DFT results

Q: What does DFT (PBEsol) give for Ba₂Mg₂Se₃S (Pmm2, no. 25)?
A: The relative permittivity εr (electronic contribution, averaged over directions) is 5.723 and the n_avg (long-wavelength limit, mean over directions) is 2.392.

Q: What does EV93 give for Sr₂CdO₃ (I4/mmm, no. 139)?
A: The relative permittivity εr (electronic contribution, averaged over directions) is 4.369 and the n_avg (long-wavelength limit, mean over directions) is 2.090.

Q: What does DFT (PBEsol) give for In₂SiGeO₇ (P2₁, no. 4)?
A: The relative permittivity εr (electronic contribution, averaged over directions) is 3.769 and the n_avg (long-wavelength limit, mean over directions) is 1.941.

Task: estimate the DFT (PBEsol) result for Zr₃Pd₄Bi₄ (I-42m, no. 121) (remark: doubtful).
Answer: relative permittivity εr (electronic contribution, averaged over directions) 22.56 and n_avg (long-wavelength limit, mean over directions) 4.749

Q: What does r2SCAN+D4 give for Fr₆Se₂IBr (P-6m2, no. 187)?
A: The relative permittivity εr (electronic contribution, averaged over directions) is 3.149 and the n_avg (long-wavelength limit, mean over directions) is 1.775.

Q: What does r2SCAN+D3(BJ) give for BNbO₄ (F-43m, no. 216) (+1% biaxial strain parallel to (001))?
A: The relative permittivity εr (electronic contribution, averaged over directions) is 2.698, the n_avg (long-wavelength limit, mean over directions) is 1.643 and the birefringence Δn (ne − no) is -0.017.

Task: estimate the DFT (PBEsol) result for SrBiO₃ (R3, no. 146).
Answer: relative permittivity εr (electronic contribution, averaged over directions) 5.095, n_avg (long-wavelength limit, mean over directions) 2.257 and birefringence Δn (ne − no) -0.003

Q: What does DFT (r2SCAN) give for BeZn3SeS3 (Pmm2)?
A: The relative permittivity εr (electronic contribution, averaged over directions) is 5.516 and the n_avg (long-wavelength limit, mean over directions) is 2.349.